First-principles data

- SnO₂ in P4₂/mnm, rutile-type, [001] uniaxial tension, all other stress components relaxed: DFT-PBEsol (remark: past the first instability in r2SCAN) true stress in tension at 22.5% strain 32.4 GPa, true stress in tension at 25% strain 33.1 GPa, true stress in tension at 27.5% strain 33.4 GPa, true stress in tension at 30% strain 33.4 GPa, true stress in tension at 32.5% strain 33.3 GPa, true stress in tension at 35% strain 32.8 GPa
- GaN(0001):OH(0.75 ML)+H₂O(0.25 ML) on top Ga atoms, recoil ejection of Ga(OH) from the surface, recoil: 11.01 eV to whole Ga(OH), direction: outward normal, Ga-N bonds to surface: 3, depth of group's Ga below highest atom: 2.34 Å, cell: 1.05 nm², temperature: 0 K, one trajectory: r²SCAN molecular dynamics backward pull on the Ga(OH) unit 151.3 fs into the trajectory 0.08 eV/Å, backward pull on the Ga(OH) unit 193.3 fs into the trajectory 0.19 eV/Å
- (0001)-oriented β-Si₃N₄ with surface concentrations of 6.0 × 10¹⁴ NH₂/cm² and 6.0 × 10¹⁴ NH/cm², C atom (in a molecule with no bond to the surface; bonded to N and 3 C; one of 2 alike) of intact adsorbed W(NtBu)2(NMe2)2, 0.67 nm⁻² coverage: HSE06 ΔSCF on r²SCAN+rVV10 geometries (remark: not checked against measurements) core-level C 1s binding-energy shift (relative to C bonded to N and 3 C in gaseous W(NtBu)2(NMe2)2) -0.78 eV
- monoclinic HfO₂ in P2₁/c, fluorine-titanium pair (F_O–Ti_Hf), charge 0, spin 1/2, on the O site with 3 Hf at a mean 2.08 Å, about C1 symmetry, nucleus: O with 1 Ti at 2.10 Å and 3 Hf at 2.13 to 2.23 Å, 2.1 Å from the atom with the most spin: DD-PBE0 on HSE06 geometries a_iso(¹⁷O) 2.55 MHz, anisotropic ¹⁷O hyperfine coupling constant b (A∥ = a + 2b) -2.13 MHz, ¹⁷O nuclear quadrupole coupling e²Qq/h -1.00 MHz, site spin magnetisation (Voronoi-cell integration) 0.015 electrons
- a-GeS₂, one Kr atom, at rest in the deepest energy well of a single cell, centered 3.81 Å from the closest atom of the undisturbed matrix, with a closest contact of 3.82 Å between Kr and S: r²SCAN+rVV10 (remark: a learned potential made the glass) maximum guest harmonic frequency in the frozen-host approximation 40 cm⁻¹, 2nd highest harmonic frequency of the guest (host atoms fixed) 30 cm⁻¹, 3rd highest harmonic vibrational wavenumber of the guest in the rigid glass 30 cm⁻¹
- bare Al(111) slab, surface Al atom (bonded to H and 7 Al; 0.1 Å below the adsorbate-free surface's top heavy atom) beside the adsorbed product of the step Et* → CH2=CH2* + H* (earlier: Et is adsorbed alone), 0.91 nm⁻² coverage: PBEsol ΔSCF on r²SCAN+rVV10 geometries (remark: its lab check passed, but had no case like this; the product may have lower forms) BE(Al 2p3/2) relative to the Fermi edge with single-line experimental calibration 72.72 eV, Al 2p3/2 BE shift from the substrate signal 0.08 eV
- ordered Mg₀.₇₅Cd₀.₂₅Te in P4̄3m, phosphorus in an interstitial position (Pᵢ), ordered alloy: DD-RSH-CAM (remark: the guest may have taken a host atom's site) minimum P–Te interatomic distance in charge state +3 2.53 angstrom
- slab model of the orthorhombic Pca21 ZrO₂ (001) surface (free-standing, 6 cation layers), polarization axis c, -1.5% applied biaxial strain, 1 OH⁻ bound to the positively poled surface and as many H⁺ to the negatively poled one per 26 Å² cell: LDA on r²SCAN+rVV10 geometries (remark: not checked against measurements; rough, as the bare film leaves this phase) E(products) − E(reactants) per pair of charges put on the faces when the bare slab takes up H₂O -1.344 eV
- 2H-AlN, molybdenum on the aluminum site (Mo_Al), μ_tot(q = +3) = 0 μB, μ_tot(q = +2) = 1 μB: HISS (remark: this method missed its lab check) transition level ε(3+/2+) measured from the VBM 1.20 eV, transition level ε(3+/2+) measured down from the CBM 5.42 eV
- clean wurtzite ZnO(101̄0), F atom (in F5Mo; bonded to Mo, and to Zn of the surface; F-Mo 2.01 Å, F-surface Zn 1.94 Å) of reacted MoF6 (split into F5MoO (with O from the slab, on Zn) and F (on Zn)), 0.75 nm⁻² coverage: PBEsol ΔSCF on r²SCAN+rVV10 geometries (remark: its lab check passed, but had no case like this; other products may be lower) BE(F 1s) relative to E_vac of the surface prior to adsorption (single-line experimental calibration) 690.75 eV
- parallel bilayer MoSi₂N₄, AbBcBbA BcCaCcB → AbBcBbA CaAbAaC sliding, under -2% biaxial strain, stacking listed bottom to top, anions in uppercase: rev-vdW-DF2 (remark: not checked against measurements; this method probably binds layers somewhat too strongly) interlayer binding energy Eb 22.82 meV/Å², potential energy barrier for sliding one layer over the other 9.65 meV per unit cell, energy barrier per unit area for interlayer sliding 1.376 meV/Å²
- ordered In₀.₅Ga₀.₅As, In PKA, CuAu-ordered zinc blende, PKA bonded to 4 As, 144-atom supercell, 0 K, recoil along [0.59 -0.24 1], 47° from the nearest bond direction, impact parameter 1.1 Å to the As atom 4.7 Å ahead, single trajectory at E_PKA = 13.1 eV: HSE06 on r²SCAN geometries (remark: not checked against measurements) trajectory's peak potential energy above that of the defect-free crystal 10.58 eV
- reaction Ru(chd)(CO)3* + O* → Ru(chd)(CO)2* + CO2* on Ru(10-15) precovered with 5.9 O per nm², 1.69 nm² cell, chd: 1,3-cyclohexadiene: harmonic transition-state theory on RPBE//rev-vdW-DF2 (remark: a ligand is bound by another atom than usual; the layer rearranges into a higher form than its reference, and a lower one may exist; an adsorbed state may be short-lived; the barrier may be far too high, as the path may not begin at the reactant's lowest pose; the search may have missed a lower arrangement of the layer; may be too fast, as any rise to the separated fragments isn't counted) log10 of the forward rate constant in s⁻¹ at 200 °C, per site at unit coverages -3.0, log10 of the forward rate constant in s⁻¹ at 300 °C, per site at unit coverages -0.1, log10 of the forward rate constant in s⁻¹ at 400 °C, per site at unit coverages 1.9
- zinc-blende ZnS(110) with a monolayer of H₂S (one per top-layer Zn) that is one-third dissociated to SH and H, Br atom (bonded to Zn of the surface; accepting 2 H bonds from S) of reacted HBr (split into Br (on Zn) and H (on S)), 0.82 nm⁻² coverage: r²SCAN+rVV10 (remark: the surface is metastable, as it has a lower form; other products may be lower) Br–Zn bond length to the surface 2.44 angstrom, shortest H-bond length H···A (accepted from S) 2.23 angstrom, vertical distance above the highest heavy atom of the adsorbate-free surface 0.0 angstrom
- AlSb (110) surface, otherwise clean, reaction H2(g) + CH3* → H* + CH4(g) (exchange with a surface group; the molecule's H atom bonds to the surface group's C atom, and the rest of the molecule stays on the surface) at a surface Al atom, H bonded to a neighbouring Sb, A = 1.61 nm² per cell: HSE06-D3(BJ)//r²SCAN+rVV10 (remark: not checked against measurements) forward reaction barrier from the adsorbed state 1.32 eV, transition-state energy relative to the separated reactants 1.18 eV, activation energy of the reverse reaction starting from the adsorbed products 1.33 eV, overall barrier height, largest energy difference between any state and a later, higher one, counting desorption 1.32 eV
- adsorbate-free β-Ga₂O₃(010), ligand transfer O* + Hacnac → O-H* + acnac* (acnac = 4-iminopent-2-en-2-olate), which hands acnac to a top Ga atom (originally bonded to 3 O), periodic surface cell, 1.37 nm² in area: r²SCAN+rVV10 (remark: not checked against measurements; the surface is metastable, as it has a lower form) ΔE_ads before reaction (negative if bound) -2.64 eV, energy change from the separated reactants to the product -3.04 eV, E_product − E_reactants, with the surface in its lowest-energy form found -3.94 eV
- Rh(hfac)(CO)2 adsorbed on Rh(211) precovered with 1.1 hfac per nm², 1.78 nm² cell, hfac: hexafluoroacetylacetonate: RPBE//rev-vdW-DF2 (remark: the same calculation in rev-vdW-DF2 missed its lab check on clean surfaces; it binds differently on the clean surface) adsorption energy relative to that on the clean surface (positive = destabilized) 2.02 eV
- alpha-cristobalite SiO₂ (101) surface, single silanol coverage 4.9 /nm², reaction O-Sb(NMe2)2* + H2S → O-Sb(NMe2)(SH)* + HNMe2 (co-reactant's ligand exchange; following O-H* + Sb(NMe2)3 → O-Sb(NMe2)2* + HNMe2; the grafted Sb is bonded to one O of the surface), slab model with a 1.63 nm² lateral cell: transition-state theory on ωB97M-V//r²SCAN+rVV10 (remark: r2SCAN+rVV10 missed its lab check on barriers) log10 k_ads→TS (k in s⁻¹) at 300 °C 8.3, log10 k_ads→TS (k in s⁻¹) at 400 °C 8.8
- vacuum-separated ZrO₂ (1̄11) slab containing 6 cation layers and constructed from the monoclinic structure (space group P21/c), 2 × 1 lateral supercell, no passivation, Y_Zr ×2 and V_O ×1 per 89 Å² cell, dopants in the outermost cation plane: r²SCAN+rVV10 (remark: not checked against measurements) solution energy E_sol with respect to C-type Y₂O₃ and monoclinic ZrO₂ -0.375 eV per Y, dopant-induced shift in the vacuum-level step ΔE_vac (dopant side minus far side) -0.49 eV
- gaseous BMe3(OH2), name: aquatrimethylboron: binary-encounter-Bethe (BEB) theory on G0W0 levels//ωB97X-D3(BJ) (remark: not checked against measurements) electron energy at the ionization cross section maximum 73 eV
- Si-doped AlAs (F-43m, 6.25% of As sites substituted, 1.4×10²¹ cm⁻³), periodic dopants in the neutral charge state, lattice vectors of the r2SCAN-relaxed undoped host, spin-orbit effects omitted: TASK on r²SCAN geometries (remark: not checked against measurements) shift of the valence band maximum on doping, referenced to the host atomic cores 0.282 eV, spectral weight PKm(k) of the valence band edge state 84 %, atom-projected weight of Si at the valence band edge EV 14 %, CBM shift upon doping, with host-core alignment 0.061 eV, retained spectral weight at the conduction band minimum (CBM) 99 %, silicon character of the conduction band edge 2.4 %
- a Ge dangling bond (backed by three Ge) near the interface of GeO2 on Ge(110), 0.7 Å into the Ge from interface 2: DFT-HSE06 (remark: one site in one model; this method failed its lab check on Si and SiC) U_eff = E(q+1) + E(q−1) − 2E(q) at q = 0 0.38 eV
- O diffusion along the Σ5 (001) twist grain boundary in bcc Mo: DFT-PBEsol (remark: the same calculation in r2SCAN missed its lab check) energy difference between substitutional O and the most stable state of O there 1.17 eV, interstitial O energy relative to the most stable O site there 0.00 eV
- rock-salt ZrN, copper on the zirconium site (Cu_Zr): RPBE (remark: not checked against measurements) relaxation volume -1.0 Å3, strain derivative of the formation energy under tensile biaxial strain in the (001) plane 22 meV/%, strain coefficient of the formation energy for uniaxial stress along [100], tension positive 9 meV/%
- fluorinated m-HfO₂(1̄11) with 18.3 F/nm², reaction Hf* + 4 F* + 2 Hhfac(g) → Hf vacancy + HfF2(hfac)2(g) + 2 HF(g) at a top Hf atom (originally bonded to 6 F; already out on the surface, 6.3 Å from its lattice site), with surface reconstruction, 1.31 nm² surface cell: rev-vdW-DF2//r²SCAN+rVV10 (remark: r2SCAN+rVV10 missed its lab check on which materials etch; the surface has many rebuilt forms, and lower ones may exist; the surface is metastable, as it has a lower form) overall reaction energy per removed atom 1.72 eV
- O on N's site with added H near the interface of Si3N4 on the polar faces of Al0.25Ga0.75N, interface 1: metal-face Al₀.₂₅Ga₀.₇₅N(0001)/Si₃N₄, 4.1 Å into Al₀.₂₅Ga₀.₇₅N: DFT-HSE06 (remark: one site in one model; this method missed its lab check) isotropic Ga-69 hyperfine coupling constant of the atom with the largest spin density, charge state +1 1099.4 MHz
- gas-phase ion-pair formation e⁻ + SbH2(OSiMe3) → SbH(OSiMe3)⁺ + H⁻ + e⁻: ωB97M-V//ωB97X-D3(BJ) (remark: not checked against measurements) thermochemical onset at 0 K 9.46 eV
- reaction Co(iPr-amd)2* → Co(iPr-amd)* + iPr-amd* on Si-terminated CoSi2(111) precovered with 5.4 Cl per nm², 1.49 nm² cell, iPr-amd: N,N'-diisopropylacetamidinate: harmonic transition-state theory on r²SCAN+rVV10//rev-vdW-DF2 (remark: the same calculation in rev-vdW-DF2 missed its lab check on clean surfaces' barriers; a lower path may have been missed; may be too fast, as any rise to the separated fragments isn't counted; may be bound too weakly, as this method favours another spin) log10(reaction probability per collision from the gas) at 300 °C, site blocking by the layer ignored -17.3
- elementary step SiH₂I₂* → SiHI₂* + H* on the Ni/Si-terminated NiSi(111) surface precovered by 1.9 Me-amd nm⁻², 1.54 nm² cell, Me-amd: N,N'-dimethylacetamidinate: harmonic transition-state theory on optB88-vdW//rev-vdW-DF2 (remark: the same calculation in rev-vdW-DF2 missed its lab check on clean surfaces' barriers; a pose with a barely broken bond is lower; an adsorbed state may be short-lived; it may split as it lands; the layer rearranges into a higher form than its reference, and a lower one may exist; the search may have missed a lower arrangement of the layer; getting through the layer probably has a higher barrier; only an estimate, as no saddle converged) lg(k_fwd/s⁻¹) at 200 °C 9.8, lg(k_fwd/s⁻¹) at 300 °C 10.4, lg(k_fwd/s⁻¹) at 400 °C 10.8
- Ga adsorbed on free-standing single-layer 2H-WSe₂: DFT-HSE06 (remark: not checked against measurements) binding energy of the free neutral atom to the sheet (positive if bound) 0.60 eV
- 4H-SiC, silicon-silicon pair (Si_C–Si_C), 4H polytype, charge +1, spin 1/2, on the hexagonal site of C and the hexagonal site of C, about Cs symmetry, nucleus: Si with 3 C at 1.86 to 1.87 Å and 1 Si at 2.22 Å, 2.22 Å from the atom with the most spin, mean of 2 alike: r²SCAN on HSE06 geometries site spin magnetisation (Voronoi-cell integration) 0.093 electrons
- a shorted capacitor of polar (Pca21) ZrO2 (001) between W(110) electrodes, 10 cation planes thick, bcc W strained to fit the film, abrupt single-domain model, polarization counted from cubic fluorite, at the interface that the polarization points away from: r²SCAN+rVV10 (remark: not checked against measurements) interfacial separation (outermost film cations to first electrode plane) 2.80 angstrom, buckling of the interfacial electrode plane 0.24 angstrom, areal charge density σ of the nearer electrode half from Bader analysis 3.12 e/nm², average net Bader charge of the outermost O in the film -1.26 e, maximum vertical offset Δz of the film's O from its outermost cations (positive toward the electrode) 1.41 angstrom